[rev-vdW-DF2] coherently strained Ir on Re(0001) (remark: the same calculation in r2SCAN+rVV10 missed its lab check on wetting): ΔEf (ML 1) per atom vs. unstrained bulk metal, negative for wetting = -0.59 eV, incremental formation energy per atom of layer 2 vs. unstrained bulk metal = 0.24 eV, incremental formation energy per atom of layer 3 vs. unstrained bulk metal = -0.02 eV, energy per unit area to cover the bare substrate with one monolayer taken from the bulk metal = -1.41 J/m^2, per-atom atomization energy of the first adsorbed monolayer, to free atoms and the bare substrate = 8.29 eV, ΔE_bury per atom (first ML beneath one substrate layer) = 0.40 eV